Calculated properties

Formula	Symmetry	System	Method	Remark	Result	lab value
Ag2ZnIn2S5(010) slab	Cm, monoclinic	6.0 Å thick film	r2SCAN	-	surface formation energy 0.56 J m-2	-
Au3Ag7In2	P3m1, trigonal	Pb_{Ag} center (site 1 of 7), 1 out of 28	r2SCAN+SOC	doubtful: it includes the strain energy of another functional's geometry	substitutional energy 0.31 eV	-
CaYPt2	P4/mmm, tetragonal	-	PET-OMat-S (machine-learned potential)	-	incompressibility 77 GPa	-
BaMnPF(100) slab	P4/nmm, tetragonal	3.9 Å thick film	LDA	-	work function φ 3.17 eV	-
YAu8Al2(110) slab	C2/m, monoclinic	12.1 Å thick film	PBEsol	-	surface formation energy 1.27 J m-2	-
Hf3WPd4Si4	Pm, monoclinic	-	SevenNet-0 (machine-learned potential)	-	incompressibility 183 GPa	-
In5P3Sb2	C2, monoclinic	-	PBEsol	-	atomic volume 28.7 A^3/atom	-
Nb4Rh	R-3m	(10-11) surface, 11.4 Å film	LDA	-	work function φ 3.96 eV	-
Cs2TcCl4I2	I4/mmm, tetragonal	-	HSE12	-	N(E) within ~0.4 eV of EF 0.502 states/eV per atom	-
3R-WSe2	R3m	-	r2SCAN+D3(BJ)	-	lattice parameter a 3.302 Å; c-axis lattice parameter 19.61 Å; mass density 9.193 g/cm³; mean nearest-neighbour (NN) spacing 2.530 Å; mean bond length at the Se site for 3-fold coordination 2.531 Å	WSe2 (P63/mmc): density = 9.32 g/cm³
LaYAgCu	F-43m, cubic	-	PET-OMAD-S (machine-learned potential)	-	incompressibility 64 GPa	-
WReS2Se2	Cm, monoclinic	2D form, 1L	r2SCAN+rVV10	-	N(E) within ~0.2 eV of EF 0.472 states/eV per atom	-
Ir4MgZnAl2	I4/mmm, tetragonal	-	PBEsol	-	mass density 13.93 g/cm³; mean nearest-neighbour (NN) spacing 2.605 Å; lattice parameter a 6.020 Å; c-axis lattice parameter 6.005 Å; mean bond length at the Zn site for 8-fold coordination 2.605 Å; mean bond length at the Mg site for 8-fold coordination 2.605 Å	-
CuPAs2	I-42d, tetragonal	-	PBEsol	doubtful: it relaxed to a cell whose proportions differ from the given one's by over 8%	atomic volume 19.9 A^3/atom	-
Be3ZnSe4	P-43m, cubic	-	HISS	-	calculated largest energy gap near the Fermi level 3.907 eV; calculated HOMO-LUMO gap 3.907 eV	-
ZrFe4P2	P42/mnm, tetragonal	neutral Fe_{Zr} center, cell size N_atoms = 28	optB88-vdW	-	N(E) within ~0.4 eV of EF 0.942 states/eV per atom; electron spin polarization in an energy window around EF -16.39 %; M_tot per cell 28.78 μ_B; max. atomic spin moment ms 2.936 μ_B	-
β-Ga2Se3	Cc	In substituting for Ga (site 2 of 2), 1 in 12	PBEsol	-	substitutional energy 0.24 eV	-
VTi3C3N(11-20) slab	R3m, rhombohedral	7.5 Å thick film	vdW-DF-cx	-	N(E) within ~0.2 eV of EF 0.372 states/eV per atom	-
Na3CuHg2Ge2S8	C2, monoclinic	-	TASK	-	electron effective mass m* 0.28 m_e	-
SrAuP	P63/mmc	Cd substituting for Au, 1 in 8	PET-OMat-S (machine-learned potential)	-	substitutional energy 0.99 eV	-
NaBaGaF6	P312, trigonal	neutral Cu_{i} center, cell size N_atoms = 27	optB88-vdW	-	calculated HOMO-LUMO gap 0.448 eV	-
Fe5Al3	Im-3m	-	r2SCAN	-	N(E) within ~0.4 eV of EF 0.792 states/eV per atom; electron spin polarization in an energy window around EF -54.39 %; max. atomic spin moment ms 2.712 μ_B	-
Ti4Ru(10-10) slab	R-3m, rhombohedral	7.7 Å thick film	r2SCAN	-	work function φ 3.46 eV	-
InAl7P4As4	Pm, monoclinic	neutral V_{P} center (site 4 of 4), cell size N_atoms = 32	r2SCAN	doubtful	M_tot per cell 0.333 μ_B; max. atomic spin moment ms 0.043 μ_B	-